First-principles data

With transition-state theory on optB88-vdW//r2SCAN+rVV10, we obtain for the reaction Hf(NMe2)4 → HfC8H24N4(H)* (in which the surface's O-H bond parts, with what it took from the surface in brackets; Hf(NMe2)4 = tetrakis(dimethylamido)hafnium) at a full inhibitor layer of butyltrihydroxysilane (bound by Si(nBu)(OH)3 + OH* → SiC4H11O3* + H2O; 4.2 per nm²), less one molecule per cell, on amorphous HfO2 with 6.7 OH per nm² (1.19 nm² cell, gas at 10 Pa) (remark: not checked against measurements; from a constrained structure, not a true saddle; one patch of a glass that a learned potential made; the reference layer relaxed to a lower form; with estimated vibrations) a log10 of the rate constant of the reaction from the adsorbed state in s⁻¹ (250 °C) of 7.2. Calculations on the reaction O-H* + Ru(EtCp)(dmpd) → O-Ru(EtCp)* + Hdmpd (Ru(EtCp)(dmpd) = (2,4-dimethylpentadienyl)(ethylcyclopentadienyl)ruthenium) at a full inhibitor layer of (dimethylamino)trimethylsilane (bound by SiMe3(NMe2) + H* → SiC3H9* + C2H7N; 2.8 per nm²), less one molecule per cell, on amorphous SiO2 with 4.1 OH per nm² (1.45 nm² cell, gas at 10 Pa) with transition-state theory on optB88-vdW//r2SCAN+rVV10 (remark: not checked against measurements; from a constrained structure, not a true saddle; one patch of a glass that a learned potential made; the slab has a lower form; the top may be a constrained point on the way into the layer; with estimated vibrations) yield a log10 of the rate constant of the reaction from the adsorbed state in s⁻¹ (250 °C) of -4.3, a log10 of the reverse rate constant in s⁻¹ (250 °C) of 2.9 and a log10 of the reaction probability per collision (250 °C) of -14.2. With transition-state theory on optB88-vdW//r2SCAN+rVV10, we obtain for the reaction Hf(OtBu)4 → Hf(OtBu)3* + OtBu* (Hf(OtBu)4 = tetrakis(tert-butoxo)hafnium) at a full inhibitor layer of (dimethylamino)trimethylsilane (bound by SiMe3(NMe2) → SiC5H14N* + ½ H2; 1.9 per nm²) on bare (0001) face of ruthenium (cell footprint 1.57 nm², gas pressure set to 10 Pa) (remark: not checked against measurements; from a constrained structure, not a true saddle; the inhibitors move aside, over an unknown barrier; with estimated vibrations) a log10 of the rate constant of the reaction from the adsorbed state in s⁻¹ (250 °C) of -17.1. With transition-state theory on rev-vdW-DF2//r2SCAN+rVV10, we obtain for the reaction MoO2Cl2 → MoO2Cl* + Cl* at a full inhibitor layer of butanethiol (bound by BuSH → C4H9S* + ½ H2; 6.1 per nm²) on bare W(110) (1.48 nm² cell, gas at 10 Pa) (remark: not checked against measurements; from a constrained structure, not a true saddle; the adsorbed precursor is ionized, so this holds only at about one per cell; the inhibitors move aside, over an unknown barrier; the top may be a constrained point on the way into the layer; with estimated vibrations) a log10 of the rate constant of the reaction from the adsorbed state in s⁻¹ (400 °C) of -9.2. Calculations on the reaction [C4H9S]* + MoO2Br2 → Br* + [C4H9S]MoO2Br* at a full inhibitor layer of butanethiol (bound by BuSH → C4H9S* + ½ H2; 5.9 per nm²) on bare (110) face of molybdenum (cell footprint 1.54 nm², gas pressure set to 10 Pa) with transition-state theory on optB88-vdW//r2SCAN+rVV10 (remark: not checked against measurements; from a constrained structure, not a true saddle; the adsorbed precursor is ionized, so this holds only at about one per cell; the top may be a constrained point on the way into the layer; with estimated vibrations) yield a log10 of the rate constant of the reaction from the adsorbed state in s⁻¹ (400 °C) of -3.7. With transition-state theory on optB88-vdW//r2SCAN+rVV10, we obtain for the reaction O-H* + Hf(MeCp)2Me2 → O-Hf(MeCp)Me2* + MeCpH (Hf(MeCp)2Me2 = dimethylbis(methylcyclopentadienyl)hafnium) on TiN(111) covered by a complete O layer continuing the N sublattice, with H on one third of the O atoms (cell footprint 1.62 nm², gas pressure set to 10 Pa) (remark: r2SCAN+rVV10 missed its lab check on sticking probabilities; a higher saddle may lie on the way; an unconfirmed saddle; with estimated vibrations) a log10 of the rate constant of the reaction from the adsorbed state in s⁻¹ (250 °C) of -1.0. With transition-state theory on rev-vdW-DF2//r2SCAN+rVV10, we obtain for the reaction SiPh(OMe)3 → SiPh(OMe)2* + OMe* (with one of the surface's OH pulled off it and onto the Si, so that the unit has no bond to the surface; SiPh(OMe)3 = trimethoxy(phenyl)silane) on amorphous Al2O3 with 7.2 OH/nm² (cell footprint 2.22 nm², gas pressure set to 10 Pa) (remark: this method missed its lab check on sticking probabilities; a higher saddle may lie on the way; one patch of a glass that a learned potential made; the slab has a lower form; with estimated vibrations) a log10 of the rate constant of the reaction from the adsorbed state in s⁻¹ (250 °C) of 2.2. Calculations on the reaction Si3H8 → SiH2(SiH3)* + SiH3* (opening one of the surface's Si-Si bonds) on hydrogen-terminated silicon (110) surface with one H atom on each topmost Si (cell footprint 1.25 nm², gas pressure set to 10 Pa) with transition-state theory on optB88-vdW//r2SCAN+rVV10 (remark: r2SCAN+rVV10 missed its lab check on sticking probabilities; with estimated vibrations) yield a log10 of the rate constant of the reaction from the adsorbed state in s⁻¹ (250 °C) of -16.9. With transition-state theory on optB88-vdW//r2SCAN+rVV10, we obtain for the reaction Ru(tmm)(CO)3 → Ru(tmm)(CO)2* + CO* (Ru(tmm)(CO)3 = tricarbonyl(trimethylenemethane)ruthenium) at a full inhibitor layer of iodoethane (bound by EtI → C2H5* + I*; 2.7 per nm²), less one molecule per cell, on bare (111) face of copper (cell footprint 1.48 nm², gas pressure set to 10 Pa) (remark: not checked against measurements; the inhibitors move aside, over an unknown barrier; with estimated vibrations) a log10 of the rate constant of the reaction from the adsorbed state in s⁻¹ (250 °C) of 6.9, a log10 of the reverse rate constant in s⁻¹ (250 °C) of 6.4 and a log10 of the forward rate per site in s⁻¹, ignoring the reverse reaction (250 °C) of 0.5. Calculations on the reaction Ru(cymene)(chd·H)* + H2 → RuH(cymene)(chd·H)* + H* (with that H on an atom that held the fragment) on amorphous Si3N4 with 4.3 NH2 and 4.3 NH per nm², carrying the product of N-H* + Ru(cymene)(chd) → N-Ru(cymene)(chd·H)* (cell footprint 1.16 nm², gas pressure set to 10 Pa) with transition-state theory on ωB97M-V//r2SCAN+rVV10 (remark: not checked against measurements; a lower path may exist; its edge-sharing tetrahedra may be unusually reactive; one patch of a glass that a learned potential made; the reference surface relaxed to a lower form; the slab has a lower form; the surface rearranged as it relaxed; with estimated vibrations) yield a log10 of the rate constant of the reaction from the adsorbed state in s⁻¹ (250 °C) of 2.8.